{"compound": "tetragonal BaZn3Ga", "space_group": "No. 107", "method": "PET-MAD-S 1.6 (machine-learned potential)", "stiffness matrix element C44 [GPa]": 29.19, "ν_VRH": 0.300, "longitudinal wave velocity of the polycrystalline aggregate [km/s]": 3.477, "S-wave velocity of the polycrystalline material [km/s]": 1.857, "elastic Debye temperature θ_D [K]": 221.4}
{"compound": "hexagonal RuCoNi2", "space_group": "No. 187", "method": "MACE-MPA-0 (machine-learned potential)", "stiffness matrix element C44 [GPa]": 95.25, "ν_VRH": 0.288}
{"compound": "trigonal BaZrPd2Sb2", "space_group": "No. 164", "method": "PET-OMAD-S (machine-learned potential)", "stiffness matrix element C44 [GPa]": 37.71, "ν_VRH": 0.298, "longitudinal wave velocity of the polycrystalline aggregate [km/s]": 3.885, "S-wave velocity of the polycrystalline material [km/s]": 2.082, "elastic Debye temperature θ_D [K]": 240.7}
{"compound": "trigonal ordered HfS0.5Te1.5", "space_group": "No. 164", "method": "r2SCAN+D3(BJ)", "stiffness matrix element C44 [GPa]": 10.02, "ν_VRH": 0.215}
{"compound": "tetragonal Zr2AsN", "space_group": "No. 123", "method": "PET-OMat-S (machine-learned potential)", "stiffness matrix element C44 [GPa]": 58.32, "ν_VRH": 0.275, "longitudinal wave velocity of the polycrystalline aggregate [km/s]": 6.395, "S-wave velocity of the polycrystalline material [km/s]": 3.564, "elastic Debye temperature θ_D [K]": 463.0}
{"compound": "rhombohedral Ni3CuAl3", "space_group": "No. 160", "method": "PET-OMat-S (machine-learned potential)", "stiffness matrix element C44 [GPa]": 58.47, "ν_VRH": 0.318, "longitudinal wave velocity of the polycrystalline aggregate [km/s]": 5.801, "S-wave velocity of the polycrystalline material [km/s]": 2.998, "elastic Debye temperature θ_D [K]": 427.6}
{"compound": "Na3CrO4", "space_group": "I-42m", "method": "PET-OMat-S (machine-learned potential)", "stiffness matrix element C44 [GPa]": 24.85, "ν_VRH": 0.340, "longitudinal wave velocity of the polycrystalline aggregate [km/s]": 5.280, "S-wave velocity of the polycrystalline material [km/s]": 2.599, "elastic Debye temperature θ_D [K]": 350.3}
{"compound": "trigonal CsKTeSe", "space_group": "No. 156", "method": "SevenNet-0 (machine-learned potential)", "stiffness matrix element C44 [GPa]": 6.90, "ν_VRH": 0.273, "longitudinal wave velocity of the polycrystalline aggregate [km/s]": 2.269, "S-wave velocity of the polycrystalline material [km/s]": 1.267, "elastic Debye temperature θ_D [K]": 117.5}